Computed values

When Cu<sub>5</sub>BO<sub>3</sub>Se [Pnma] is calculated with r2SCAN+rVV10, the ΔH<sub>f</sub> is -0.9 eV per atom. When yttrium copper oxide (YCuO<sub>3</sub>) [Pnma] is calculated with SCAN, the ΔH<sub>f</sub> is -2.3 eV per atom.